{"compound": "P-doped Ge (Fd-3m, 3.12 at.% substitutional P, 1.4×10²¹ cm⁻³)", "system": "regularly spaced neutral dopants, constrained to the pristine r2SCAN cell, no SO coupling, CBM assigned to the L point", "method": "DFT (r2SCAN)", "remark": "not checked against measurements; the band edge that is followed isn't the host's outermost in this method", "calculated E_g (undoped host) [eV]": 0.448}
{"compound": "N on O's site in amorphous In-Ga-Zn oxide (In:Ga:Zn = 5:1:6)", "system": "charge +1, as N bonded to an O, with O bonded to Ga at 1.90 Å, In at 2.35 Å, and N bonded to Zn at 1.98 Å, In at 2.15 Å, In at 2.23 Å", "method": "DFT (r2SCAN)", "remark": "a learned potential made the glass", "O–N bond distance [Å]": 1.524, "highest harmonic wavenumber of the defect with the host atoms frozen [1/cm]": 753, "AIM charge q(O) of that atom [e]": -0.92, "AIM charge q(N) of that atom [e]": -0.83}
{"compound": "gaseous BH2I", "system": "10 Pa in N2 diluent (100 Pa)", "method": "unimolecular rate theory on PBE0-D3(BJ)", "remark": "the same calculation in ωB97M-V missed its lab check on main-group rates", "upper bound on the total one-step unimolecular decomposition rate constant, as log10(k/s⁻¹), at 100 °C": -37.8, "upper bound on the total one-step unimolecular decomposition rate constant, as log10(k/s⁻¹), at 200 °C": -27.4, "upper bound on the total one-step unimolecular decomposition rate constant, as log10(k/s⁻¹), at 300 °C": -20.6, "upper bound on the total one-step unimolecular decomposition rate constant, as log10(k/s⁻¹), at 400 °C": -15.9}
{"compound": "monoclinic hafnium(IV) oxide", "system": "Fe_Hf, total spin moment of 5 μB in the -1 charge state and 4 μB in the -2 charge state", "method": "hybrid DFT (HSE06)", "remark": "such values missed their lab check", "emission bandwidth at 0 K for electron capture by a center of charge -1 [eV]": 0.55}
{"compound": "amorphous-phase Ta2O5", "system": "reaction Ta-O + H2O → Ta-OH + H-O of one molecule with one Ta-O bond, bond selected as typical, Ta–O distance 2.05 Å, first shell of 6 O for the attacked Ta and 3 Ta for the leaving O, Ta–O–Ta angles involving the bond 108°, 124°", "method": "r2SCAN+rVV10", "remark": "barely checked against measurements; a learned potential made the glass; other bonds change too; probably about 0.2 eV too low, to judge by coupled cluster on molecules; the search is unsure in glasses with a metal; the attacked bond doesn't fully break; a higher saddle may lie on the way", "energy of the activated complex relative to the free gas and the bare glass [eV]": 1.03, "transition-state energy above the molecule's lowest state beside the bond [eV]": 0.88}
{"compound": "interstitial oxygen in amorphous indium gallium zinc oxide (In:Ga:Zn = 2:1:1)", "system": "at a site where it rests at charge 0 as a peroxide ion, with O bonded to In at 2.18 Å, Ga at 2.19 Å, In at 2.24 Å, and O bonded to In at 2.11 Å", "method": "HISS", "remark": "a learned potential made the glass; not checked against measurements, and a related check on crystals missed; one site in one model", "(0/2−) CTL below the CBM [eV]": 1.18, "(0/2−) CTL above the VBM [eV]": 2.06}
{"compound": "splitting of SiI3CH2CHCH2* into CH2CHCH2* and SiI3* on the CoSi2(111) surface with silicon as the outermost layer", "method": "RPBE//rev-vdW-DF2", "remark": "not checked against measurements", "reaction energy relative to isolated adsorbed species, without coadsorbate interactions [eV]": -0.54}
{"compound": "Si (elemental silicon)", "system": "Al_Si–Au_Si center, charge -1, spin 1/2, about Cs symmetry, nucleus: Si with 4 Si at 2.32 to 2.36 Å, 4.7 Å from the atom with the most spin, mean of 2 alike", "method": "DD-PBE0 on HSE06 geometries", "site spin magnetisation (Voronoi-cell integration) [electrons]": 0.017}
{"compound": "amorphous indium gallium zinc oxide with an atomic ratio of In:Ga:Zn = 10:1:1", "system": "O atom (bonded to 3 In at 2.07 to 2.13 Å), defect-free, melt-quenched sample 3", "method": "r2SCAN with semicore states", "remark": "such values missed their lab check; a learned potential made the glass", "¹⁷O quadrupolar coupling constant C_Q [MHz]": 3.71}
{"compound": "two-atom system of uncharged Rb and In in free space", "system": "projectile: Rb, target: In at rest, energy: lab frame, scattering: classical, potential: repulsive part, state: lowest found", "method": "scalar-relativistic r2SCAN", "remark": "not checked against measurements", "nuclear stopping cross-section ε_n at an incident energy of 174 eV [eV Å²]": 443, "nuclear stopping cross-section ε_n at an incident energy of 523 eV [eV Å²]": 819, "nuclear stopping cross-section ε_n at an incident energy of 1744 eV [eV Å²]": 1530, "nuclear stopping cross-section ε_n at an incident energy of 5233 eV [eV Å²]": 2400}
{"compound": "single O2 molecule in an interstitial position in amorphous 2:1 In-Zn oxide", "system": "at a site beside a void where it rests at charge 0 as a triplet O2 molecule, with O bonded to Zn at 2.18 Å, In at 2.62 Å, and O bonded to In at 2.59 Å", "method": "hybrid DFT (HSE06)", "remark": "a learned potential made the glass; not checked against measurements, and a related check on crystals missed; one site in one model; includes a lasting rearrangement of the glass", "(0/1−) CTL below the CBM [eV]": 0.92, "(1−/2−) CTL below the CBM [eV]": -0.04}
{"compound": "InGaZnO4 with an amorphous structure", "system": "Zn atom (bonded to 4 O and 1 H; to 4 O without the defect; 2.02 Å from the defect) at interstitial H (charge -1; as H on metal; nearest metals In at 1.8 Å, Zn at 2.0 Å, In at 2.2 Å, In at 2.7 Å and Zn at 2.8 Å)", "method": "LAK on r2SCAN geometries", "remark": "such values missed their lab check; a learned potential made the glass; usually not the lowest form at this charge", "QCC C_Q for Zn-67 [MHz]": 24.4}
{"compound": "wurtzite AlN", "space_group": "P63mc", "system": "Ru on Al's site, charge +1, no free-carrier scattering, 1e20 defects/cm³", "method": "PBEsol (partly with r2SCAN force constants) + T-matrix and Boltzmann transport", "remark": "the same calculation in r2SCAN missed its lab check on dopants that give free carriers; the defect's scattering is probably a little low; from a small supercell, whose images affect the defect strongly", "⟨τ_ph-def⁻¹⟩ at 2 THz (IFC perturbation only) [ns⁻¹]": 0.62, "⟨τ_ph-def⁻¹⟩ at 3 THz (IFC perturbation only) [ns⁻¹]": 5.3, "⟨τ_ph-def⁻¹⟩ at 4 THz (IFC perturbation only) [ns⁻¹]": 65, "⟨τ_ph-def⁻¹⟩ at 6 THz (IFC perturbation only) [ns⁻¹]": 70, "⟨τ_ph-def⁻¹⟩ at 8 THz (IFC perturbation only) [ns⁻¹]": 73, "⟨τ_ph-def⁻¹⟩ at 12 THz (IFC perturbation only) [ns⁻¹]": 54}
{"compound": "AlBrI2* → AlBrI* + I* on the Al-terminated Al3Ta(110) surface", "method": "rev-vdW-DF2", "remark": "this method puts whole depositions too far uphill", "reaction energy relative to isolated adsorbed species, without coadsorbate interactions [eV]": 0.29}
{"compound": "amorphous-phase Si2N2O", "system": "reaction Si-O + NH3 → Si-NH2 + H-O of one molecule with one Si-O bond, scissile bond of 1.63 Å chosen to give a low-energy transition structure, attacked Si center bearing 3 O and 1 N, departing O 2-fold coordinated by Si with a bond angle of 122°", "method": "r2SCAN+rVV10", "remark": "a learned potential made the glass", "zero-point correction ΔE_ZPE for the intact molecule adjacent to the bond before reaction (vs. isolated molecule and pristine glass) [eV]": 0.15}
{"compound": "SiHOC(CF3)(CHC(CF3)(O)) adsorbed on Ru(0001)", "method": "rev-vdW-DF2", "length of the Si–H bond in the adsorbed state [Å]": 1.50, "r_max(C–F), adsorbate-internal bonds [Å]": 1.38}